Computed values

Crystal, Space group, System, Method, Remark, Result
orthorhombic PbSi3C2Ge2, Fmm2, -, DFT-HSE06, -, average DOS within approximately ±0.4 eV of the Fermi level 0.230 states/eV per atom
Zr3TiRh4, P4/mmm, "Ta substituting for Zr (12-fold site), 1 in 12", r2SCAN+SOC, -, average DOS within approximately ±0.4 eV of the Fermi level 0.889 states/eV per atom
tetragonal ZnPt7Si2, I4/mmm, -, r2SCAN+SOC, -, average DOS within approximately ±0.4 eV of the Fermi level 0.401 states/eV per atom
tetragonal AgIrSc2, P4/mmm, "In at the Ir position, substitution level 1/8", DFT-r2SCAN, -, average DOS within approximately ±0.4 eV of the Fermi level 0.602 states/eV per atom
tetragonal Zr2Si, I4/mcm, "Co at the Zr position, substitution level 1/16", DFT-PBEsol, -, average DOS within approximately ±0.4 eV of the Fermi level 0.672 states/eV per atom; near-EF spin polarization 0.14 %; total spin moment per cell 0.872 μ_B; largest atomic spin magnetic moment 0.738 μ_B
cubic WTa6Ti, Pm-3, -, DFT-PBEsol, -, average DOS within approximately ±0.4 eV of the Fermi level 1.031 states/eV per atom
hexagonal Ru12Sc2P7, P-6, -, r2SCAN+SOC, -, average DOS within approximately ±0.4 eV of the Fermi level 0.491 states/eV per atom
orthorhombic MoCu7Au8, Cmmm, large pair separation, r2SCAN+SOC, -, average DOS within approximately ±0.4 eV of the Fermi level 0.415 states/eV per atom
monoclinic HfPd3Co3Ge4, Pm, -, WC, -, average DOS within approximately ±0.4 eV of the Fermi level 0.593 states/eV per atom
Bi2Te3-type In2Te3, R-3m, "Al at the In position, substitution level 1/14", rVV10, -, average DOS within approximately ±0.4 eV of the Fermi level 0.386 states/eV per atom
Sc2CuGa2, C2/m, "neutral Cu vacancy, 30-atom cell", DFT-PBEsol, -, average DOS within approximately ±0.4 eV of the Fermi level 0.760 states/eV per atom
L21 InAg2Sc, -, "neutral vacancy on the Ag sublattice, periodic cell with 64 atoms", WC, doubtful, average DOS within approximately ±0.4 eV of the Fermi level 0.467 states/eV per atom
trigonal ZnCoZr, P31m, "Mn at the Co position (9-fold site), substitution level 1/9", r2SCAN+rVV10, -, average DOS within approximately ±0.4 eV of the Fermi level 0.851 states/eV per atom
tetragonal YLa4Mg3, P4/mmm, -, OFR2, -, average DOS within approximately ±0.4 eV of the Fermi level 1.242 states/eV per atom
trigonal Nb4TaZrN6, P3m1, "W at the Nb position (site 4 of 4), substitution level 1/16", WC, -, average DOS within approximately ±0.4 eV of the Fermi level 0.251 states/eV per atom
triclinic TiLaO3, P-1, -, HISS+SOC, -, average DOS within approximately ±0.4 eV of the Fermi level 0.089 states/eV per atom
triclinic WNb3O6, P1, -, HSEsol, doubtful: the cell's symmetry or starting geometry may have kept it from a lower structure, average DOS within approximately ±0.4 eV of the Fermi level 0.472 states/eV per atom
hexagonal Al5Rh2, P63/mmc, "Pt at the Rh position (9-fold site), substitution level 1/8", DFT-r2SCAN, -, average DOS within approximately ±0.4 eV of the Fermi level 0.211 states/eV per atom
Au5In8Sb2, Cm, "neutral In vacancy (site 3 of 8), 45-atom cell", rev-vdW-DF2, doubtful, average DOS within approximately ±0.4 eV of the Fermi level 0.355 states/eV per atom
C40 TiSi2, -, -, LAK, -, average DOS within approximately ±0.4 eV of the Fermi level 0.375 states/eV per atom
cubic Ga2IrCr, Fm-3m, "Rh at the Ir position, substitution level 1/8", SCAN+rVV10, -, average DOS within approximately ±0.4 eV of the Fermi level 0.367 states/eV per atom; near-EF spin polarization 50.52 %; total spin moment per cell 26.25 μ_B; largest atomic spin magnetic moment 3.382 μ_B
triclinic AsO, P-1, -, optB88-vdW, -, average DOS within approximately ±0.4 eV of the Fermi level 0.132 states/eV per atom
tetragonal CuIr4Y2P3, P-4m2, "Te at the P position (4-fold site), substitution level 1/12", DFT-PBEsol, "doubtful: the average over energy may be far from the value at the Fermi level itself, and can even change the other way", average DOS within approximately ±0.4 eV of the Fermi level 0.371 states/eV per atom
tetragonal ordered Y3Ag2Al0.5Ga0.5, I4/mmm, -, DFT-PBEsol, -, average DOS within approximately ±0.4 eV of the Fermi level 0.763 states/eV per atom; GH 33.66 GPa; Young's modulus (Voigt–Reuss–Hill average) 87.62 GPa; maximum phonon frequency at Γ (simulation cell) 257.9 1/cm; mixing energy relative to Y3Ag2Al and Y3Ag2Ga in the P4/mmm structure 3.077 meV per atom; Poisson's ratio (Voigt–Reuss–Hill average) 0.302